We ran HSE06 on hexagonal SrCd5 [P6/mmm, No. 191] and found that its cell volume per atom is 26.5 A^3/atom.